DFT results

Q: What does PBEsol+D3(BJ) give for the α-cristobalite GeO2 (100) surface [No. 92] (t_film = 10.0 Å) (remark: doubtful: it includes the strain energy of another functional's geometry)?
A: The surface energy σ is 0.5 J m-2.

Q: What does r2SCAN+D4 give for a sheet of In3GaSe3S [Pmc21] (1 layer)?
A: The formation energy per atom is -0.6 eV atom⁻¹.

Task: estimate the HSE06 result for a (110) film of CaLaCuGa (about 10 Å thick, with Ba for the outermost Ca).
Answer: near-Fermi-level density of states (DOS, window half-width ≈ 0.2 eV) 0.453 states/eV per atom

Q: What does HISS+SOC give for monoclinic IrPt4NiSi4 [No. 6]?
A: The near-Fermi-level density of states (DOS, window half-width ≈ 0.4 eV) is 0.290 states/eV per atom.